Relaxed structures from a DFT study of an As dangling bond (backed by one Al, one Ga and one In) near the interface of Al2O3 on As-terminated In0.5Ga0.5As(001)

They can include metastable forms and reference structures, such as a clean host or a free molecule. Learned potentials proposed many of the starting structures, and made any amorphous part.

A reaction's end (Al58As56ClGa24H5In24O81), relaxed in r2SCAN:
249
Lattice="11.849 0 0 0 11.7451 0 -0.5169 -0.4714 31.2563" pbc="T T T"
H 6.331 5.277 0.087
As 4.048 4.524 0.158
As 1.009 0.752 0.263
As 7.908 1.824 0.319
H 5.027 5.721 0.28
As 8.313 7.838 0.307
As 10.784 4.916 0.462
As 0.81 6.548 0.512
As 3.563 9.368 0.638
As 9.775 9.772 0.687
In 5.91 8.726 1.534
In 0 2.758 1.594
Ga 2.747 11.484 1.618
In 5.869 2.867 1.798
Ga 8.58 11.678 1.807
In -0.009 8.649 1.91
Ga 2.686 5.671 1.956
Ga 9.189 6.046 1.975
As 4.179 1.295 3.076
As 10.131 1.383 3.142
As 7.513 4.451 3.18
As 4.284 7.17 3.164
As 1.466 4.095 3.349
As 7.321 10.131 3.273
As 1.515 10.168 3.348
As 10.304 7.378 3.616
Ga 8.772 2.831 4.632
Ga 2.919 2.723 4.729
In 5.795 5.721 4.728
Ga 2.908 8.628 4.686
In 11.661 11.637 4.693
In 5.74 11.65 4.693
In -0.04 5.644 4.847
Ga 8.723 8.764 4.842
As 7.396 1.364 6.124
As 1.491 1.293 6.171
As 4.242 4.212 6.2
As 10.096 4.234 6.21
As 1.552 7.195 6.205
As 7.36 7.224 6.211
As 4.204 10.137 6.181
As 10.12 10.204 6.25
Ga 8.74 -0.076 7.648
In -0.103 2.776 7.642
Ga 2.872 5.705 7.644
Ga 8.738 5.75 7.649
In -0.109 8.66 7.645
In 5.829 2.77 7.685
In 5.792 8.699 7.694
Ga 2.827 11.575 7.657
As 4.201 1.3 9.129
As 10.121 1.342 9.111
As 1.474 4.275 9.102
As 7.385 4.292 9.136
As 4.197 7.178 9.111
As 10.107 7.21 9.114
As 1.47 10.126 9.137
As 7.398 10.191 9.124
In -0.144 -0.138 10.581
In 5.806 -0.135 10.639
Ga 2.831 2.8 10.556
Ga 8.773 2.823 10.557
In -0.173 5.701 10.574
In 5.756 5.731 10.618
Ga 2.822 8.615 10.575
Ga 8.749 8.711 10.585
As 1.429 1.385 12.014
As 7.412 1.41 12.048
As 1.408 7.17 12.03
As 7.355 7.233 12.032
As 4.225 10.048 12.021
As 4.165 4.238 12.084
As 10.119 4.214 12.078
As 10.123 10.166 12.073
Ga 2.826 -0.16 13.32
Ga 8.696 5.717 13.429
Ga 8.8 -0.018 13.505
Ga 2.707 5.668 13.504
In -0.149 8.65 13.533
In -0.131 2.786 13.625
In 5.83 2.839 13.582
In 5.792 8.635 13.624
As 4.163 1.247 14.801
As 1.458 10.253 14.836
As 10.002 7.146 14.896
As 7.45 10.273 14.91
As 4.037 7.112 14.952
As 7.344 4.427 15.07
As 10.154 1.343 15.167
As 1.416 4.25 15.16
Ga 8.816 8.786 16.34
Ga 2.872 8.854 16.287
In 5.647 -0.205 16.372
Ga 2.801 2.518 16.418
Ga 8.718 2.937 16.476
In 11.548 5.782 16.503
In -0.068 -0.237 16.631
In 5.539 5.714 16.598
As 0.783 7.969 17.518
As 6.602 7.974 17.512
H 8.427 0.334 17.736
As 2.137 0.585 17.799
As 7.321 1.373 17.756
As 4.568 3.506 17.774
As 4.689 9.605 17.872
As 10.675 9.462 17.955
As 9.97 4.516 18.237
H 1.118 7.683 18.968
Al 2.984 3.956 19.425
O 9.573 -0.254 19.724
O 1.38 4.662 19.726
Al -0.192 3.741 19.841
O 6.854 5.893 19.816
O -0.032 1.953 19.948
Al 6.897 7.843 19.907
Al 8.609 5.71 19.969
Al 1.549 1.057 20.083
Al 7.435 1.746 20.181
O 6.913 9.612 20.188
O 4.487 0.365 20.305
O 8.748 7.484 20.395
Al 10.371 1.04 20.479
O 9.105 2.328 20.507
O 3.792 5.17 20.544
Al 8.298 10.67 20.511
Al 5.588 10.821 20.595
Al 4.479 1.98 20.743
O 2.713 2.51 20.658
O 6.079 2.807 20.694
O 7.09 0.169 20.932
Al 5.448 5.746 20.865
Al 2.099 5.849 21.017
O 5.428 7.513 21.075
O 1.112 -0.116 21.282
O 2.606 7.526 21.389
O 11.111 3.871 21.558
O 8.71 4.959 21.598
O 0.355 6.399 21.562
Al 9.814 8.25 21.656
O -0.34 8.898 21.831
O 9.094 9.875 21.875
Al 9.302 3.32 21.996
Al 4.116 8.318 21.996
O 4.698 10.037 21.992
O 10.465 0.722 22.257
O 6.209 5.133 22.396
Al 1.049 7.856 22.368
Al 0.613 10.404 22.365
O 4.393 2.662 22.481
Al 6.153 3.334 22.452
O 1.95 4.766 22.472
O 7.764 2.546 22.639
Al 0.148 4.997 22.59
Al 2.678 3.193 22.689
Al 7.893 5.9 22.918
O 9.256 7.167 22.983
O 1.896 9.398 23.023
Al 9.695 10.857 23.216
Al 11.381 1.83 23.305
O 1.203 2.42 23.263
O 10.073 2.987 23.64
Al 4.757 10.976 23.557
O 5.853 0.741 23.749
O 4.074 7.711 23.701
O 11.371 10.723 23.815
O 8.441 0.044 24.019
Al 7.422 1.496 24.03
O 3.497 0.515 24.088
O 1.204 7.284 24.06
O 7.062 7.061 24.217
O 6.091 3.144 24.304
O 11.391 5.18 24.268
O 6.096 9.999 24.345
Al 4.598 1.943 24.422
O 8.283 4.847 24.376
Al 2.546 8.555 24.543
O 9.016 9.449 24.513
O 3.182 3.297 24.572
Al 8.778 7.725 24.619
Al 5.365 7.173 24.768
O 3.728 9.964 24.825
Al 9.933 4.276 24.86
Al 7.67 10.454 24.942
O -0.063 1.391 24.981
Al 6.657 4.609 25.118
Al 1.479 2.4 25.16
O 5.091 5.465 25.253
Al 0.788 6.048 25.284
Al -0.17 -0.287 25.39
Al 2.976 -0.298 25.639
O 7.815 1.642 25.847
Al 3.557 4.614 25.753
O 2.457 5.917 25.894
O 1.316 10.75 25.939
O 9.533 6.981 25.961
Al 5.277 9.838 25.968
O 2.408 1.31 26.232
O 0.898 3.72 26.155
O 4.892 2.001 26.263
O 5.301 8.077 26.301
O 2.201 8.452 26.304
O 9.831 3.416 26.394
O 10.278 0.034 26.473
Al 9.46 1.641 26.594
O 7.066 10.245 26.574
Al 6.496 2.338 26.826
O 6.797 4.092 26.768
O 4.375 11.117 26.843
O 0.278 6.703 26.853
Al 10.587 7.538 27.223
O 11.117 9.246 27.247
Al 1.107 9.565 27.34
O 3.326 3.841 27.375
Al 2.103 6.994 27.435
Al 3.427 2.031 27.499
Al 1.077 3.669 27.901
Al 5.175 7.606 28.039
Al 10.575 10.808 27.98
Al 9.669 3.72 28.214
O 3.783 6.529 28.21
Al 7.647 10.025 28.238
O 9.298 1.952 28.353
Al 6.72 4.839 28.386
O 8.37 8.477 28.366
O 0.406 11.125 28.386
O 6.825 2.09 28.525
O 6.545 6.58 28.494
O 1.774 2.117 28.566
O 11.321 4.099 28.639
O 8.486 4.967 28.632
Al 4.698 11.214 28.609
O 1.631 5.297 28.677
O 1.738 8.441 28.651
O 8.999 11.129 28.707
O 10.362 6.783 28.84
O 4.672 9.158 28.751
O 4.371 1.325 28.866
Al 3.522 4.884 28.889
O 5.224 4.088 29.026
O 6.496 11.199 28.96
Al 8.448 6.875 29.081
O 2.922 11.018 29.143
Al 7.929 0.811 29.216
Al 1.512 0.457 29.329
Al -0.122 5.702 29.378
Al 3.032 9.264 29.568
Al 5.502 2.393 29.717
H 9.636 9.579 30.515
Cl 7.073 4.47 31.034

A reaction's end (Al58As56ClGa24H5In24O81), relaxed in r2SCAN:
249
Lattice="11.849 0 0 0 11.7451 0 -0.5169 -0.4714 31.2563" pbc="T T T"
As 3.836 3.457 0.333
As 8.323 7.626 0.31
As 2.137 1.617 0.409
As 10.792 4.696 0.414
As 8.186 1.663 0.476
As 0.878 6.293 0.501
As 3.705 9.406 0.594
As 9.857 9.52 0.684
In 6.016 8.577 1.52
In 6.019 2.527 1.769
In 0.01 2.712 1.778
Ga 3.109 11.461 1.778
Ga 8.747 11.477 1.815
Ga 2.839 5.306 1.883
Ga 9.176 5.788 1.925
In 0.09 8.403 1.91
As 4.378 6.955 3.039
As 10.304 1.129 3.222
As 7.579 4.212 3.157
As 1.601 10.062 3.246
As 4.436 1.111 3.336
As 7.439 9.963 3.29
As 1.566 3.977 3.465
As 10.336 7.151 3.557
Ga 8.903 2.686 4.622
Ga 3.003 8.477 4.577
In 5.914 5.565 4.671
Ga 3.038 2.563 4.806
Ga 8.832 8.584 4.827
In -0.011 11.447 4.783
In 0.026 5.549 4.901
In 5.937 11.4 4.859
As 1.608 1.148 6.245
As 7.547 1.238 6.169
As 4.35 4.115 6.21
As 10.189 4.086 6.235
As 1.651 7.111 6.186
As 7.441 7.072 6.203
As 4.272 9.921 6.201
As 10.21 10.036 6.263
Ga 2.96 5.604 7.637
In -0.017 2.64 7.675
In 5.93 2.651 7.686
Ga 8.814 5.613 7.654
In -0.014 8.532 7.674
In 5.878 8.522 7.716
Ga 2.939 11.416 7.691
Ga 8.86 11.531 7.677
As 4.295 1.184 9.138
As 1.551 4.177 9.1
As 4.262 7.053 9.148
As 10.178 7.086 9.123
As 7.467 10.068 9.122
As 10.207 1.22 9.15
As 7.46 4.179 9.157
As 1.548 10.007 9.172
Ga 2.905 2.698 10.552
Ga 8.843 2.715 10.575
In -0.102 5.589 10.587
In 5.824 5.61 10.643
Ga 2.894 8.505 10.608
Ga 8.817 8.604 10.587
In -0.06 11.497 10.615
In 5.889 11.497 10.652
As 1.491 1.308 12.027
As 7.406 7.147 12.039
As 4.284 9.965 12.044
As 7.465 1.322 12.065
As 4.211 4.139 12.101
As 10.174 4.123 12.097
As 1.46 7.073 12.051
As 10.17 10.076 12.083
Ga 2.882 11.512 13.336
Ga 8.744 5.64 13.436
Ga 8.853 -0.094 13.518
Ga 2.753 5.574 13.525
In -0.102 8.569 13.538
In -0.08 2.702 13.645
In 5.875 2.752 13.596
In 5.846 8.55 13.642
As 4.192 1.188 14.828
As 1.482 10.197 14.837
As 10.034 7.087 14.899
As 7.49 10.212 14.917
As 4.072 7.035 14.964
As 7.366 4.37 15.073
As 10.182 1.287 15.19
As 1.444 4.18 15.189
Ga 8.851 8.73 16.346
Ga 2.896 8.796 16.27
Ga 2.812 2.443 16.449
In 5.686 11.482 16.375
Ga 8.734 2.9 16.488
In 11.567 5.733 16.516
In 5.58 5.662 16.628
In -0.047 11.451 16.647
As 0.807 7.923 17.522
As 6.618 7.952 17.51
H 8.429 0.32 17.783
As 2.137 0.533 17.841
As 7.321 1.353 17.766
As 4.546 3.472 17.83
As 4.681 9.565 17.855
As 10.695 9.409 17.969
As 9.918 4.549 18.246
H 1.154 7.648 18.972
Al 2.934 4.029 19.416
O 9.572 -0.229 19.731
O 1.328 4.726 19.703
Al -0.24 3.793 19.835
O 6.816 5.953 19.83
O -0.068 2.006 19.938
Al 6.863 7.91 19.909
Al 8.568 5.775 19.994
Al 1.508 1.107 20.09
Al 7.407 1.799 20.183
O 6.882 9.686 20.171
O 4.499 0.456 20.277
O 8.702 7.553 20.42
Al 10.341 1.086 20.482
O 9.072 2.374 20.516
O 3.739 5.254 20.522
Al 8.277 10.729 20.52
Al 5.577 10.906 20.608
Al 4.469 2.088 20.667
O 2.663 2.577 20.651
O 6.086 2.894 20.682
Al 5.402 5.822 20.866
O 7.081 0.231 20.957
Al 2.037 5.936 20.989
O 5.379 7.592 21.056
O 1.058 -0.042 21.306
O 2.548 7.61 21.375
O 11.059 3.933 21.546
O 0.29 6.486 21.521
O 8.668 5.034 21.629
Al 9.762 8.325 21.681
O 11.446 8.987 21.848
O 9.035 9.949 21.911
Al 9.246 3.384 21.995
Al 4.067 8.399 21.967
O 4.654 10.118 21.976
O 10.419 0.775 22.262
O 4.366 2.756 22.427
Al 6.118 3.422 22.447
O 1.88 4.844 22.434
O 6.161 5.221 22.395
Al 0.984 7.933 22.353
Al 0.541 10.489 22.391
Al 2.631 3.264 22.602
Al 0.075 5.092 22.561
O 7.719 2.625 22.663
Al 7.843 5.98 22.954
O 9.238 7.238 23.01
O 1.828 9.473 23.018
O 1.15 2.503 23.206
Al 11.329 1.911 23.281
Al 9.634 10.942 23.254
Al 4.704 11.066 23.538
O 10.015 3.056 23.63
O 5.799 0.828 23.74
O 4.03 7.794 23.674
O 11.321 10.817 23.865
O 3.442 0.603 24.038
O 1.137 7.332 24.034
O 8.401 0.162 24.076
Al 7.345 1.6 24.073
O 11.284 5.277 24.227
O 7.038 7.196 24.18
O 6.044 3.226 24.307
O 6.04 10.101 24.341
Al 4.544 2.034 24.392
O 8.213 4.936 24.437
O 3.132 3.413 24.482
Al 2.49 8.621 24.502
O 8.961 9.561 24.528
Al 8.743 7.833 24.627
Al 5.348 7.266 24.722
O 3.653 10.055 24.797
Al 9.871 4.326 24.856
O -0.11 1.516 24.961
Al 7.606 10.557 24.963
Al 1.42 2.546 25.074
Al 6.614 4.636 25.218
O 5.081 5.559 25.221
Al 0.725 6.057 25.262
Al -0.237 -0.141 25.423
Al 2.908 -0.188 25.596
Al 3.511 4.754 25.615
O 2.433 6.076 25.813
O 7.678 1.705 25.927
O 0.814 3.924 26.027
O 9.481 7.139 26.005
Al 5.209 9.929 25.951
O 2.357 1.458 26.12
O 1.236 10.956 26.07
O 4.831 2.104 26.241
O 2.079 8.642 26.244
O 5.264 8.165 26.251
O 9.743 3.473 26.396
O 10.244 0.174 26.54
Al 9.324 1.72 26.649
O 6.993 10.326 26.588
O 0.258 6.792 26.835
O 4.314 11.242 26.784
O 6.694 4.154 26.886
Al 6.386 2.405 26.961
O 3.194 3.961 27.196
Al 10.579 7.643 27.244
Al 2.053 7.206 27.305
O 11.074 9.374 27.326
Al 3.352 2.168 27.391
Al 1.048 9.722 27.392
Al 0.976 3.773 27.795
Al 5.159 7.695 27.983
O 3.679 6.717 28.058
Al 10.489 10.934 28.053
Al 9.557 3.818 28.226
Al 7.55 10.135 28.267
O 9.107 2.074 28.384
O 1.657 2.221 28.417
Al 4.623 -0.377 28.541
O 11.237 4.2 28.547
O 6.441 6.62 28.523
O 8.215 8.566 28.451
Al 6.604 4.854 28.594
Al 3.384 5.079 28.616
O 1.712 8.553 28.626
O 0.277 11.271 28.608
O 6.607 2.254 28.711
O 8.41 5.074 28.66
O 1.587 5.304 28.685
O 4.657 9.259 28.667
O 8.897 11.234 28.736
O 4.221 1.446 28.788
O 10.33 6.873 28.848
O 6.393 -0.396 28.936
O 4.899 4.272 28.955
O 2.857 11.077 29.048
Al 8.354 6.926 29.061
Al 1.55 0.605 29.259
Al 7.766 0.924 29.315
Al -0.173 5.75 29.368
Al 3.05 9.343 29.521
Al 5.14 2.668 29.78
H 9.657 9.364 30.499
H 3.985 5.76 30.722
H 3.483 6.324 30.684
Cl 6.668 4.242 30.94

A reaction's end (Al58As56ClGa24H3In24O81), relaxed in r2SCAN:
247
Lattice="11.849 0 0 0 11.7451 0 -0.5169 -0.4714 31.2563" pbc="T T T"
Cl 5.56 6.264 0.123
As 0.995 0.836 0.247
As 7.944 2.085 0.216
As 4.033 4.543 0.19
As 8.19 7.859 0.253
As 10.677 4.903 0.407
As 0.714 6.552 0.501
As 9.694 9.79 0.643
As 3.473 9.424 0.658
In 11.798 2.822 1.583
In 5.786 8.807 1.606
Ga 2.675 11.522 1.635
Ga 8.563 0.05 1.749
In 5.751 2.934 1.715
Ga 9.026 6.027 1.845
Ga 2.626 5.739 1.946
In 11.741 8.658 1.91
As 4.126 1.326 3.059
As 10.097 1.439 3.127
As 7.403 4.476 3.097
As 4.177 7.244 3.216
As 7.302 10.226 3.233
As 1.419 4.142 3.336
As 1.417 10.187 3.339
As 10.165 7.332 3.525
Ga 8.691 2.881 4.583
In 5.679 -0.062 4.676
Ga 2.862 2.752 4.71
In 5.722 5.755 4.695
Ga 2.795 8.665 4.716
In 11.593 11.662 4.69
In 11.724 5.682 4.807
Ga 8.678 8.784 4.79
As 7.337 1.403 6.097
As 1.432 1.323 6.154
As 4.185 4.239 6.182
As 10.025 4.261 6.177
As 1.45 7.216 6.208
As 7.299 7.258 6.172
As 4.14 10.17 6.168
As 10.052 10.219 6.228
Ga 8.677 -0.053 7.622
In 11.68 2.806 7.617
Ga 2.804 5.727 7.624
Ga 8.676 5.781 7.62
Ga 2.773 11.609 7.645
In 5.773 2.8 7.668
In 5.731 8.722 7.669
In 11.666 8.691 7.651
As 4.152 1.326 9.117
As 10.069 1.358 9.089
As 1.416 4.292 9.086
As 7.336 4.318 9.118
As 4.141 7.197 9.089
As 10.042 7.228 9.106
As 1.419 10.152 9.123
As 7.342 10.21 9.104
Ga 2.782 2.822 10.545
Ga 8.727 2.843 10.537
In 5.758 -0.113 10.624
In 11.657 -0.113 10.568
In 11.627 5.725 10.56
In 5.706 5.755 10.6
Ga 2.774 8.636 10.559
Ga 8.693 8.732 10.575
As 1.39 1.401 12.005
As 7.374 1.426 12.033
As 1.368 7.186 12.017
As 7.308 7.247 12.025
As 4.184 10.064 12.006
As 10.08 4.227 12.064
As 4.126 4.255 12.072
As 10.081 10.181 12.059
Ga 2.792 -0.145 13.313
Ga 8.66 5.729 13.417
Ga 8.763 -0.004 13.493
Ga 2.673 5.686 13.493
In -0.186 8.667 13.523
In -0.165 2.805 13.615
In 5.797 2.855 13.569
In 5.752 8.655 13.615
As 4.141 1.255 14.794
As 1.431 10.261 14.829
As 4.006 7.125 14.945
As 9.972 7.153 14.886
As 7.417 10.286 14.901
As 7.322 4.433 15.065
As 10.13 1.351 15.154
As 1.391 4.261 15.15
Ga 8.786 8.794 16.326
Ga 2.85 8.867 16.287
In 5.625 -0.193 16.377
Ga 2.784 2.532 16.411
Ga 8.7 2.938 16.471
In 11.528 5.793 16.493
In -0.089 -0.225 16.625
In 5.518 5.726 16.585
As 0.757 7.981 17.513
As 6.585 7.978 17.512
H 8.424 0.33 17.731
As 2.125 0.593 17.786
As 7.319 1.37 17.764
As 4.565 3.514 17.758
As 10.645 9.473 17.941
As 4.675 9.609 17.874
As 9.985 4.507 18.24
H 1.085 7.692 18.964
Al 3.002 3.948 19.433
O 9.597 -0.248 19.737
O 1.4 4.66 19.742
O 6.873 5.888 19.815
Al -0.173 3.742 19.854
Al 6.915 7.838 19.904
O -0.008 1.956 19.961
Al 8.628 5.702 19.965
Al 1.571 1.057 20.08
Al 7.462 1.743 20.191
O 6.937 9.608 20.186
O 4.509 0.354 20.31
O 8.77 7.476 20.391
Al 10.398 1.043 20.494
O 9.133 2.329 20.516
Al 8.325 10.664 20.515
O 3.815 5.158 20.554
Al 5.615 10.815 20.604
O 2.738 2.5 20.654
O 6.095 2.796 20.701
Al 4.496 1.966 20.755
O 7.117 0.163 20.941
Al 5.47 5.739 20.868
Al 2.124 5.837 21.032
O 5.45 7.507 21.079
O 1.142 -0.123 21.277
O 2.63 7.514 21.397
O 11.138 3.865 21.579
O 8.733 4.952 21.595
O 0.38 6.388 21.587
Al 9.845 8.236 21.648
O -0.307 8.89 21.832
O 9.127 9.861 21.873
Al 9.333 3.319 22.01
Al 4.14 8.31 22.002
O 4.73 10.027 22.001
O 10.497 0.726 22.272
O 6.234 5.125 22.398
Al 1.078 7.849 22.378
Al 0.655 10.397 22.362
O 4.412 2.649 22.492
Al 6.176 3.324 22.456
O 1.98 4.757 22.491
O 7.792 2.542 22.634
Al 0.179 4.986 22.618
Al 2.705 3.188 22.725
Al 7.92 5.893 22.913
O 9.287 7.154 22.977
O 1.936 9.39 23.025
Al 9.739 10.837 23.211
Al 11.407 1.832 23.331
O 1.234 2.408 23.293
Al 4.794 10.963 23.565
O 5.891 0.732 23.736
O 10.099 2.991 23.668
O 4.101 7.702 23.707
O 11.414 10.714 23.813
O 8.47 0.006 23.998
Al 7.474 1.465 24.001
O 3.533 0.496 24.102
O 1.227 7.292 24.077
O 7.091 7.051 24.219
O 6.114 3.139 24.305
O 11.437 5.164 24.302
Al 4.632 1.926 24.419
O 8.309 4.843 24.372
O 6.134 9.989 24.355
O 9.062 9.423 24.523
O 3.216 3.281 24.597
Al 8.815 7.701 24.616
Al 2.58 8.551 24.555
Al 5.394 7.168 24.774
O 3.767 9.949 24.837
Al 9.955 4.288 24.894
Al 7.715 10.429 24.948
O -0.038 1.38 25.006
Al 6.68 4.611 25.103
Al 1.52 2.373 25.196
O 5.115 5.462 25.257
Al 0.809 6.072 25.306
Al -0.13 -0.308 25.394
Al 3.02 -0.319 25.658
O 7.902 1.648 25.791
Al 3.596 4.598 25.783
O 2.469 5.88 25.915
O 9.581 6.935 25.943
O 1.355 10.719 25.939
Al 5.321 9.825 25.977
O 4.939 1.951 26.246
O 0.96 3.664 26.221
O 2.455 1.28 26.262
O 5.331 8.068 26.31
O 2.241 8.415 26.317
O 9.856 3.441 26.44
O 10.317 0.012 26.474
Al 9.53 1.646 26.588
O 7.11 10.234 26.584
Al 6.556 2.308 26.746
O 6.83 4.072 26.748
O 0.298 6.688 26.893
O 4.416 11.084 26.866
Al 10.583 7.522 27.239
O 11.152 9.221 27.256
Al 1.144 9.526 27.343
O 3.48 3.824 27.415
Al 3.499 2.006 27.516
Al 2.144 6.951 27.463
Al 1.102 3.633 27.958
Al 5.204 7.583 28.046
Al 10.623 10.791 27.979
O 3.836 6.481 28.213
Al 7.694 9.982 28.246
Al 9.691 3.685 28.291
Al 6.752 4.82 28.349
O 8.436 8.433 28.332
O 9.38 1.908 28.36
O 6.897 1.966 28.403
O 6.597 6.557 28.429
O 0.455 11.1 28.389
O 1.848 2.103 28.592
Al 4.748 11.177 28.633
O 11.353 4.072 28.681
O 1.682 5.266 28.693
O 1.776 8.409 28.662
O 9.047 11.086 28.707
O 8.46 4.878 28.775
O 10.35 6.723 28.83
O 4.693 9.119 28.781
O 4.444 1.293 28.882
Al 3.619 4.846 28.939
O 6.543 11.124 29.01
O 5.393 4.019 29.14
Al 8.452 6.844 29.103
Al 8.004 0.773 29.194
O 2.964 11.004 29.159
Al 1.556 0.44 29.332
Al -0.088 5.697 29.361
Al 3.054 9.249 29.587
Al 5.667 2.301 29.673
H 9.624 9.55 30.482

A reaction's end (Al58As56ClGa24H5In24O81), relaxed in HSE06:
249
Lattice="11.849 0 0 0 11.7451 0 -0.5169 -0.4714 31.2563" pbc="T T T"
H 6.353 5.228 0.087
As 4.065 4.569 0.167
As 0.994 0.75 0.258
As 7.896 1.851 0.301
H 5.014 5.782 0.291
As 8.297 7.838 0.316
As 10.78 4.921 0.462
As 0.789 6.554 0.51
As 3.545 9.356 0.645
As 9.75 9.77 0.691
In 5.897 8.736 1.535
In 0 2.765 1.586
Ga 2.74 11.489 1.611
In 5.841 2.891 1.787
Ga 8.563 11.69 1.798
Ga 2.676 5.693 1.948
In -0.027 8.658 1.902
Ga 9.177 6.046 1.974
As 4.173 1.305 3.069
As 10.123 1.393 3.127
As 7.494 4.455 3.171
As 4.277 7.185 3.164
As 1.453 4.11 3.339
As 7.306 10.143 3.266
As 1.499 10.174 3.336
As 10.298 7.384 3.61
Ga 8.762 2.838 4.624
Ga 2.906 2.734 4.722
In 5.784 5.731 4.721
Ga 2.894 8.639 4.683
In 11.649 11.644 4.68
In 5.729 11.66 4.689
In -0.05 5.653 4.84
Ga 8.713 8.772 4.835
As 7.382 1.373 6.119
As 1.473 1.302 6.162
As 4.235 4.222 6.193
As 10.09 4.243 6.204
As 1.535 7.204 6.201
As 7.346 7.232 6.205
As 4.195 10.149 6.177
As 10.114 10.214 6.242
Ga 8.731 -0.069 7.644
In -0.114 2.785 7.637
Ga 2.861 5.714 7.641
Ga 8.729 5.759 7.646
In -0.12 8.67 7.64
In 5.819 2.78 7.678
In 5.781 8.709 7.686
Ga 2.815 11.587 7.653
As 4.196 1.312 9.125
As 10.117 1.35 9.108
As 1.459 4.283 9.098
As 7.372 4.3 9.132
As 4.193 7.189 9.108
As 10.102 7.22 9.111
As 1.455 10.136 9.133
As 7.385 10.197 9.119
In -0.153 -0.129 10.58
In 5.798 -0.125 10.632
Ga 2.823 2.811 10.556
Ga 8.764 2.83 10.555
In 5.747 5.741 10.614
In 11.67 5.713 10.57
Ga 2.814 8.626 10.573
Ga 8.741 8.72 10.584
As 1.417 1.394 12.014
As 7.399 1.416 12.047
As 1.398 7.179 12.03
As 7.342 7.241 12.031
As 4.224 10.06 12.018
As 4.163 4.249 12.085
As 10.117 4.225 12.075
As 10.119 10.174 12.074
Ga 2.824 -0.149 13.32
Ga 8.687 5.723 13.427
Ga 8.791 -0.012 13.507
Ga 2.703 5.679 13.506
In -0.155 8.659 13.533
In -0.139 2.797 13.622
In 5.823 2.846 13.58
In 5.784 8.646 13.621
As 4.16 1.259 14.807
As 1.455 10.258 14.834
As 9.999 7.154 14.894
As 7.432 10.28 14.912
As 4.037 7.128 14.955
As 7.334 4.432 15.071
As 10.153 1.353 15.165
As 1.402 4.263 15.16
Ga 8.809 8.794 16.332
Ga 2.868 8.867 16.295
In 5.64 -0.192 16.377
Ga 2.791 2.536 16.42
Ga 8.717 2.947 16.481
In 11.541 5.796 16.503
In -0.063 -0.222 16.618
In 5.531 5.722 16.594
As 0.763 7.989 17.507
As 6.591 7.981 17.512
H 8.433 0.339 17.734
As 2.144 0.584 17.792
As 7.324 1.374 17.757
As 4.577 3.51 17.769
As 10.67 9.484 17.933
As 4.699 9.611 17.871
As 9.983 4.515 18.241
H 1.093 7.702 18.957
Al 2.996 3.944 19.437
O 9.57 -0.248 19.73
O 1.394 4.651 19.737
O 6.863 5.895 19.823
Al -0.18 3.734 19.85
Al 6.9 7.839 19.908
O -0.028 1.945 19.952
Al 8.617 5.711 19.975
Al 1.549 1.043 20.082
Al 7.441 1.737 20.185
O 6.919 9.607 20.195
O 4.489 0.35 20.314
O 8.756 7.483 20.396
Al 10.374 1.039 20.488
O 9.109 2.326 20.512
Al 8.301 10.669 20.513
O 3.804 5.16 20.553
Al 5.592 10.81 20.599
O 2.726 2.496 20.666
O 6.08 2.79 20.702
Al 4.485 1.959 20.758
O 7.09 0.161 20.93
Al 5.458 5.741 20.87
Al 2.114 5.835 21.03
O 5.433 7.506 21.081
O 1.099 -0.131 21.276
O 2.615 7.515 21.394
O 11.123 3.861 21.566
O 8.721 4.954 21.6
O 0.375 6.38 21.574
Al 9.807 8.248 21.663
O -0.341 8.877 21.836
O 9.104 9.877 21.874
Al 9.31 3.315 22
Al 4.122 8.311 22.001
O 4.705 10.029 22
O 10.469 0.721 22.263
O 6.221 5.12 22.396
Al 1.057 7.845 22.367
Al 0.606 10.39 22.361
O 4.402 2.648 22.49
Al 6.16 3.321 22.456
O 1.967 4.754 22.481
O 7.771 2.54 22.643
Al 0.169 4.979 22.601
Al 2.689 3.181 22.695
Al 7.9 5.884 22.922
O 9.236 7.167 22.984
O 1.894 9.39 23.017
Al 9.695 10.851 23.221
Al 11.393 1.827 23.302
O 1.212 2.418 23.266
O 10.085 2.983 23.64
Al 4.762 10.969 23.565
O 4.077 7.71 23.705
O 5.862 0.735 23.758
O 11.37 10.713 23.814
O 8.441 0.034 24.024
Al 7.429 1.49 24.032
O 3.51 0.505 24.096
O 1.21 7.283 24.061
O 7.058 7.027 24.24
O 6.101 3.139 24.308
O 11.407 5.171 24.278
Al 4.606 1.934 24.428
O 8.296 4.838 24.378
O 6.093 9.992 24.354
Al 2.546 8.554 24.541
O 9.003 9.439 24.506
O 3.188 3.284 24.576
Al 8.77 7.715 24.622
Al 5.358 7.162 24.776
O 3.728 9.957 24.828
Al 9.944 4.266 24.86
Al 7.666 10.448 24.942
O -0.044 1.377 24.969
Al 6.658 4.62 25.107
Al 1.493 2.386 25.163
O 5.079 5.454 25.249
Al 0.788 6.065 25.288
Al -0.16 -0.294 25.387
Al 2.986 -0.307 25.644
O 7.829 1.644 25.84
Al 3.55 4.602 25.758
O 2.449 5.905 25.902
O 1.323 10.741 25.938
O 9.545 6.992 25.959
Al 5.279 9.826 25.973
O 2.421 1.297 26.237
O 0.914 3.69 26.168
O 4.899 1.995 26.262
O 5.299 8.067 26.307
O 2.196 8.441 26.298
O 9.841 3.411 26.395
O 10.298 0.042 26.475
Al 9.467 1.641 26.597
O 7.069 10.231 26.574
Al 6.505 2.347 26.803
O 6.796 4.1 26.758
O 4.381 11.103 26.846
O 0.28 6.704 26.863
Al 10.586 7.54 27.23
O 11.122 9.246 27.252
Al 1.111 9.556 27.338
O 3.339 3.833 27.382
Al 2.109 6.989 27.437
Al 3.438 2.023 27.502
Al 1.089 3.656 27.909
Al 5.176 7.598 28.044
Al 10.59 10.812 27.977
Al 9.677 3.717 28.215
O 3.786 6.519 28.214
Al 7.656 10.018 28.235
O 9.31 1.95 28.352
Al 6.725 4.835 28.381
O 8.374 8.471 28.374
O 0.421 11.116 28.386
O 6.841 2.076 28.493
O 6.547 6.574 28.494
O 1.793 2.108 28.573
O 11.329 4.091 28.64
O 8.489 4.961 28.626
O 1.754 8.44 28.644
Al 4.709 11.206 28.609
O 1.638 5.284 28.683
O 9.009 11.125 28.694
O 10.361 6.775 28.838
O 4.68 9.149 28.758
O 4.388 1.317 28.864
Al 3.531 4.873 28.894
O 5.24 4.072 29.031
O 6.508 11.188 28.959
Al 8.448 6.87 29.086
Al 7.938 0.805 29.201
O 2.94 11.015 29.156
Al 1.525 0.449 29.332
Al -0.118 5.697 29.369
Al 3.041 9.261 29.571
Al 5.537 2.372 29.697
H 9.608 9.577 30.52
Cl 7.091 4.477 31.022
